## non-polar orthorhombic (Pbcn) HfO2 with Si on 6.25% of the cation sites and Ce on 6.25% of the cation sites, stress-free, one quasi-random Hf28Si2Ce2O64 cell
r2SCAN+rVV10 results
cell volume per cation: 35.47 Å³

## uncovered (111) face of platinum, surface Pt atom (bonded to H and 9 Pt; level with the adsorbate-free surface's top heavy atom; one of 3 alike) beside reacted SiHCl3 (split into Cl3Si (on Pt) and H (on Pt)), adsorption density 0.94 nm⁻²
r2SCAN ΔSCF on r2SCAN+rVV10 geometries results
remark: its lab check passed, but had no case like this; other products may be lower
Pt 4f7/2 binding energy (referenced to the Fermi level, calibrated to one measured line): 70.84 eV
Pt 4f7/2 relative binding energy (substrate line set to zero): -0.22 eV
Pt 4f7/2 initial-state shift vs. the substrate line: -0.41 eV
screening component of the substrate-referenced platinum 4f7/2 binding-energy shift: 0.19 eV

## reaction Ru(acac)3(g) + 7 AlH3(N(CH3)3)(g) → RuAl6(s) + AlH2(acac)(g) + 7 N(CH3)3(g) + 2 CH3CHCH2(g) + 4 CO(g) + 21/2 H2(g), acac: acetylacetonate
r2SCAN+rVV10//rev-vdW-DF2 results
remark: this method missed its lab check, putting depositions too far uphill
electronic contribution to the reaction energy: 2.48 eV
Gibbs free energy of reaction at 200 °C and 1 bar partial pressure of each gas: -9.27 eV
Gibbs free energy of reaction at 300 °C and 1 bar partial pressure of each gas: -11.48 eV
Gibbs free energy of reaction at 400 °C and 1 bar partial pressure of each gas: -13.70 eV

## corundum-type gallium oxide, arsenic atom occupying an oxygen lattice site (AsO), q = +5, As relaxed off-site to a vacancy–interstitial-like geometry, no electron–phonon scattering, defect density 1e20 cm⁻³, isotropic average
r2SCAN + T-matrix and Boltzmann transport results
remark: this method missed its lab check on dopants that give free carriers; the defect's scattering is probably a little low; rough, as a distortion around the defect is nearly unstable
lattice thermal conductivity at room temperature with defect scattering from force-constant changes only: 9.15 W/(m K)

## (111)-oriented rock-salt MgO/BeO superlattice, period of 4 + 2 cation planes, relaxed to zero stress, P21/m, pseudocubic frame with a ≤ b ≤ c
GGA-PBEsol results
remark: the same calculation in r2SCAN+rVV10 missed its lab check
soft phonon frequency for polarization along a: 428 cm-1
soft phonon frequency for polarization along b: 428 cm-1
polar soft-mode frequency ωSM along c: 332 cm-1
ratio of the soft-mode dielectric strength to the ionic permittivity along a: 0.16
ratio of the soft-mode dielectric strength to the ionic permittivity along b: 0.16
Δε_soft/ε_ion along c: 0.35

## amorphous In-Ga-Zn-O (In:Ga:Zn = 10:1:1), O atom (bonded to 3 In and 1 Ga; 2.46 Å from the defect) at an O vacancy holding two H (charge +2; as one H on metal and a hydroxyl; the missing O was bonded to 2 In and 1 Ga; nearest metals Ga at 1.8 Å, In at 2.0 Å, In at 2.3 Å, In at 3.2 Å and In at 3.5 Å)
r²SCAN results
remark: not checked against measurements; a learned potential made the glass; without the cell's charged background, about 0.2 eV higher per unit of positive charge; with the core hole its sign may differ
O 1s binding energy shift in the initial-state approximation, relative to the O mean in the pristine film: 0.34 eV
initial-state oxygen 1s core-electron binding energy minus that of the same atom without the defect: 0.20 eV

## gaseous GaCl(NEt2), name: chloro(diethylamido)gallium
G0W0@ωB97X-D3(BJ)//ωB97X-D3(BJ) results
remark: not checked against measurements
binding energy of occupied level 13, counted from the highest, with levels of like energy grouped: 14.6 eV
binding energy of occupied level 14, counted from the highest, with levels of like energy grouped: 15.9 eV
binding energy of occupied level 15, counted from the highest, with levels of like energy grouped: 16.2 eV
binding energy of occupied level 16, counted from the highest, with levels of like energy grouped: 19.4 eV
binding energy of occupied level 17, counted from the highest, with levels of like energy grouped: 20.7 eV
binding energy of occupied level 18, counted from the highest, with levels of like energy grouped: 23.0 eV

## 2H-MoTe2 (P63/mmc) with 6.25% of the Te atoms replaced by As (1.6×10²¹ cm⁻³), layered bulk, periodic dopants (q = 0), undoped r2SCAN+rVV10 cell, w/o SOC
HSE06 on r2SCAN+rVV10 geometries results
remark: not checked against measurements
calculated undoped host band gap: 1.181 eV

## bare (0001)-oriented β-Si3N4 surface, surface Si atom (bonded to 3 N, and to I of the adsorbate; 0.4 Å below the adsorbate-free surface's top heavy atom; one of 2 alike) beside intact adsorbed SiH2I2, adsorption density 0.67 nm⁻²
r2SCAN ΔSCF on r2SCAN+rVV10 geometries results
remark: its lab check passed, but had no case like this; the surface is metastable, as it has a lower form; at best metastable, as a reacted form is lower
Si 2p3/2 BE (vs. E_vac of the adsorbate-free surface, one-point calibration to experiment): 106.89 eV
Si 2p3/2 relative binding energy (substrate line set to zero): 0.08 eV
Si 2p3/2 initial-state shift vs. the substrate line: 0.29 eV
screening component of the substrate-referenced silicon 2p3/2 binding-energy shift: -0.21 eV

## rhombohedral barium titanate, palladium interstitial defect (Pd_i), chemical potentials referenced to the elemental phases
r2SCAN with HSE06 band edges results
remark: a lower state may be missing; not checked against measurements
formation energy for EF in the middle of the band gap: 3.57 eV
ground-state defect charge for EF − EV = Eg/2: 2 e

## interstitial H near the interface of orthorhombic Hf0.5Zr0.5O2(100) on amorphous Al2O3, 1.4 Å into the orthorhombic Hf0.5Zr0.5O2 from interface 1, bonded to 1 O + 1 Zr at charge +1, bonded to 2 Hf + 1 Zr at charge -2
HSE results
remark: one site in one model; one charge is only metastable; this method missed its lab check
E(-1/-2) − Ev, orthorhombic Hf0.5Zr0.5O2: 5.90 eV
trap depth ε(-1/-2) below the o-Hf0.5Zr0.5O2 CBM: -0.34 eV
thermodynamic charge-state transition energy (-1/-2) measured from the valence band top of amorphous Al2O3: 5.60 eV
depth of the (-1/-2) defect level below the conduction band edge of amorphous Al2O3: -0.16 eV

## cubic yttrium oxide in #206, silicon–fluorine complex (SiY–FO), charge +2, on the Y site with 6 O at 2.25 to 2.33 Å, atom: F with 3 Y at 2.25 to 2.30 Å and 3 O at 2.75 to 2.81 Å, part of the defect
PBEsol ΔSCF on r2SCAN geometries results
remark: such values missed their lab check, which had only other elements
F 1s core-level shift with respect to F_O in the +1 charge state: -0.23 eV

## O-site Cl in amorphous In-Ga mixed oxide ([In]:[Ga] = 1:2), average over sites
HSE results
remark: a learned potential made the glass; not checked against measurements; a lower hop is often missed; one hop doesn't show how mobile it is
lowest single-hop migration barrier of Cl, charge +1: 1.97 eV

## the aqueous equilibrium [Co(H2O)6]³⁺ + C10H12N2O8⁴⁻ ⇌ [Co(C10H12N2O8)]⁻ + 6 H2O, ligand, in any protonation state: ethylenediaminetetraacetate
r2SCAN-D4/SMD//B3LYP-D4 with no outer waters results
remark: the same calculation in ωB97M-V/SMD missed its lab check; the method's mean absolute error on like measurements is 10.1 log units
log10 of the stability constant at 25 °C: 90.0

## an extra Mg atom in amorphous Ti38B25N37, relaxed from the largest voids, mean over sites
RPBE on r2SCAN geometries results
remark: not checked against measurements; a learned potential made the glass
solution energy relative to bulk Mg: -0.06 eV

## monoclinic hafnium oxide in #14, zirconium–yttrium complex (ZrHf–YHf), in the q = -1 charge state
r²SCAN results
remark: such values missed their lab check
initial-state chemical shift of the oxygen 1s binding energy, referenced to the perfect lattice, for the atom with the higher value of 2 distinct kinds lying 3.0 Å from the centre of the defect: -0.22 eV
initial-state ΔBE(O 1s) vs. defect-free crystal (single atom at r = 3.3 Å from defect center): -0.43 eV
O 1s binding energy shift from the defect-free crystal in the initial-state approximation, for one atom 3.8 Å from the defect centre (lower value of 2 site types at this distance): -0.39 eV
initial-state chemical shift of the oxygen 1s binding energy, referenced to the perfect lattice, for the atom with the higher value of 2 distinct kinds lying 3.8 Å from the centre of the defect: -0.17 eV
initial-state ΔBE(O 1s) vs. defect-free crystal (single atom at r = 4.1 Å from defect center): -0.17 eV
initial-state O 1s BE shift vs. the perfect crystal (avg. of 2 atoms, 4.2 Å from defect center): -0.31 eV

## glassy Si4O5N2, reaction Si-O + HCl → Si-Cl + H-O of one molecule with one Si-O bond, for one 1.63 Å Si–O bond selected for low transition-state energy, attacked Si coordinated by 3 O and 1 N, leaving O by 2 Si, Si–O–Si angle 131°
PBE0-D3(BJ) on r2SCAN+rVV10 geometries results
remark: the same calculation in r2SCAN+rVV10 missed its lab check on reaction energies; a learned potential made the glass; the attacked bond doesn't fully break
ΔrE relative to the infinitely separated molecule and glass, negative if exoergic: 0.37 eV

## zinc-blende gallium arsenide in #216, vacancy–tellurium complex (VGa–TeAs), net magnetization 1 μB (q = -1), 0 μB (q = -2)
HSE results
charge-state transition level (2−/−) referenced to the VBM: 0.50 eV
charge-state transition level (2−/−) under the CBM: 0.85 eV

## a rearranged form of bare monoclinic ZrO2(001), after adsorbing 16.8 HF per nm², 1.07 nm² cell
r2SCAN+rVV10 results
remark: a rebuilt layer, which a real surface needn't reach; from a provisional projection
mean ICOHP per F–Zr bond for added F coordinated to 2 Zr and lying more than 0.6 Å below at least one of them: -3.26 eV
mean ICOBI bond order of F–Zr bonds for an added F atom bound to 2 Zr with at least one of them over 0.6 Å higher than itself: 0.36

## uncovered (0001) face of ruthenium, band of the C-C stretch of CH bonded to two C and Co (mixed with the bend of CH bonded to two C and Co; the higher in wavenumber of 2 such; 2 modes per cell) at the reacting site after the step CoCp(CO)2 → Co(C5H5)(CO)* + CO*, simulation cell of 1.0 nm²
r2SCAN+rVV10 results
remark: not checked against measurements; the product may have lower forms
integrated IR absorption intensity per cell, polarised along the surface normal: 0.1 km/mol

## intergranular diffusion of zinc along the Σ5(310)[001] symmetrical tilt boundary of bcc molybdenum
r²SCAN results
remark: this method missed its lab check
ΔE_sub of Zn relative to the most stable Zn state there: 0.00 eV
energy of interstitial or interstitialcy Zn above the most favourable Zn configuration there: 1.14 eV

## polar Pca2_1 ZrO2(001) slab between the (110) faces of two tungsten electrodes shorted together, 8 cation planes thick, bcc W strained to fit the film, abrupt single-domain model, polarization counted from cubic fluorite, with 1/2 O removed for each outermost cation at its top interface, polarized away from the top interface
PBEsol on r2SCAN+rVV10 geometries results
remark: not checked against measurements
ΔΦBn (top interface, vs. stoichiometric interface): -0.18 eV

## added sulfur atom in amorphous Ti42Si8N50, mean over configurations, site fraction ½ on the most stable site, ideal triplet S2 gas reservoir
RPBE on rescaled r2SCAN geometries results
remark: not checked against measurements; the glass itself settled at a site, which makes this unsure; a most stable site has a host atom moved to another place, and a lower one may have been missed; a cell of the glass isn't fully settled; a site's energy may be too low, if the glass itself settled; a learned potential made the glass
decadic logarithm of the 25 °C gas pressure in bars: -61.0
decadic logarithm of the 100 °C gas pressure in bars: -46.8
decadic logarithm of the 400 °C gas pressure in bars: -21.6

## TS3 (aqueous Si–Ge cleavage by HF2⁻, Si(GeH3)(OH)2-GeH3 cluster model of SiGe), 2 further explicit waters, etchant at 1 mol/L, associative path; at this point: 3 H transfers
ωB97M-V/SMD//B3LYP-D4 results
central Si atomic charge (IAO): 1.59 e
net atomic charge of the leaving Ge from IAO population analysis: -0.11 e

## clean Au(100) surface after uptake of 17.8 S atoms/nm², removal of one surface atom as Au(g), cell area 1.34 nm²
r2SCAN+rVV10 results
remark: not checked against measurements; a rebuilt layer, which a real surface needn't reach; an upper bound
removal energy at the easiest site found, with any ligands taken from the surface: 4.04 eV

## dititanium nitride in #136, Na in solid solution, chemical-potential range limited by precipitation of the pure elements or by vacancies forming spontaneously, without other compounds as competing phases
optB86b-vdW on r2SCAN geometries results
remark: not checked against measurements
equilibrium activation energy for diffusion by the interstitial mechanism, relative to its most stable site (Ti-rich limit): 2.16 eV
equilibrium activation energy for diffusion by the interstitial mechanism, relative to its most stable site (N-rich limit): 4.34 eV

## SnF4 (bulk) in I4/mmm, etch reaction SnF4(s) + CH3CN(g) → SnF4(CH3CN)(g)
RPBE//r2SCAN+rVV10 results
remark: only r2SCAN+rVV10 has a lab check's verdict
total reaction energy per atom removed: -0.17 eV

## zinc-blende Si0.5Ge0.5 in #216, oxygen–phosphorus complex (O_i–P_Ge), an ordered alloy, charge +1, Cs symmetry, local vibrational mode: the highest of 7, mainly a stretch of Si-O
r²SCAN results
harmonic vibrational frequency: 1031 cm-1
harmonic wavenumber for a supercell of 64 lattice sites with single-k-point sampling: 1037 cm-1
harmonic wavenumber after ¹⁶O → ¹⁸O isotopic substitution of the defect's oxygen: 987 cm-1
harmonic wavenumber for ²⁸Si → ³⁰Si substitution at a site 1.60 Å from the O atom of the defect: 1023 cm-1

## diamond(100)(2×1) + 15.8 Cl/nm², adsorbed on the bare symmetric-dimer surface, removal of one surface atom as CCl4(g), cell area 1.01 nm²
rev-vdW-DF2//r2SCAN+rVV10 results
remark: not checked against measurements; a rebuilt layer, which a real surface needn't reach; an upper bound; r2SCAN+rVV10's magnetism here may be an artefact
removal energy at the easiest site found, with any ligands taken from the surface: 5.14 eV

## ordered Hf0.5Zr0.5O2 in #7, strontium–lanthanum complex (SrHf–LaZr), polar orthorhombic phase, Hf and Zr in alternate (001) planes, charge -1, atom: Zr with 8 O at 1.99 to 2.56 Å, 3.8 Å from the defect
r2SCAN ΔSCF results
remark: such values missed their lab check, which had only other elements
Zr 3d BE shift vs. pristine crystal: -0.34 eV
Zr 3d initial-state CLS vs. defect-free bulk: -0.35 eV
screening contribution to the Zr 3d binding-energy shift with respect to the pristine crystal: 0.01 eV

## SiHI2 on δ-Ni2Si(100) in the b < a < c setting, Ni-terminated, precovered with Si (13.4 nm⁻²), A = 1.05 nm²
rev-vdW-DF2 results
remark: this method missed its lab check on clean surfaces; the surface itself rearranges; an adsorbed state may be short-lived
adsorption energy relative to that on the clean surface (positive = destabilized): 1.25 eV

## H-covered diamond(001)-2×1, neutral Ge atom on C's site, 1.01 nm² cell
r2SCAN+rVV10 results
remark: this method missed its lab check
segregation energy from layer 9 to the surface layer, negative if favorable: -4.64 eV
segregation energy from the ninth to the second atomic layer, negative if favourable: -2.92 eV
ΔE(9→3) between dimer rows, negative when favorable: -2.31 eV
E_seg(9→3), site below a dimer row, negative = favourable: 0.19 eV
ΔE_seg (L9 → L4, trough site between dimer rows), <0 favourable: -1.35 eV
energy change on moving the atom from the ninth to the fourth layer, beneath a dimer row: 0.94 eV